Simulation summary

r2SCAN run on WNi2Ag [P4/mmm, no. 123] finished: ab-plane ρ × λ = 8.341 10⁻¹⁶ Ω m², ρλ product along [001] = 10.65 10⁻¹⁶ Ω m²
r2SCAN run on Hg2Mg3S2Te3 [Imm2] finished: ρ = 5.146 g/cm3, avg. NN distance r_NN = 2.632 Å, lattice parameter along the a axis = 4.416 Å, cell parameter along the b axis = 4.423 Å, cell parameter along the c axis = 30.43 Å, average of the 4 shortest interatomic distances from the Mg site = 2.640 Å
r2SCAN run on BaSr3SbBr5 [Imm2, no. 44], under biaxial strain of -0.8% in the (010) plane finished: V/N = 37.3 Å^3/atom
PBEsol run on rubidium hexafluorotantalate(V) [Fm-3m, no. 225], uniaxially strained by +3% along [111] (remark: doubtful: two programs disagree under PBEsol) finished: frequency of the lowest Γ-point optical mode (negative values denote imaginary frequencies) = 19.59 cm-1
r²SCAN+SOC run on Sc4PdNi2Cu [R-3m], +3% shear strain between [0001] and [1-100] finished: electronic density of states near the Fermi level (within about 0.2 eV) = 0.628 states/eV per atom, E(ε) − E(0) = 2.274 meV atom⁻¹, shear stress = 1.444 GPa
BLYP run on ordered GeS0.4Se0.6 [R-3m, no. 166] (remark: doubtful: it includes the strain energy of another functional's geometry) finished: formation energy from the elements = -0.12 eV atom⁻¹
r²SCAN+rVV10 run on Cd3Sb2S4Te2 [R-3m, no. 166] finished: ρ = 5.970 g/cm3, avg. NN distance r_NN = 2.806 Å, lattice parameter along the a axis = 3.998 Å, cell parameter along the c axis = 58.13 Å, average of the 6 shortest interatomic distances from the Cd site = 2.750 Å
PBEsol run on Si2CGe [P3m1], +0.8% biaxial strain in the (0001) plane finished: phonon-limited basal-plane resistivity at 300 K = 50.96 micro-ohm cm, ρ_ph(300 K) along c = 129.5 micro-ohm cm, electron-phonon coupling parameter = 0.737, 300 K electron mean free path = 4.062 nm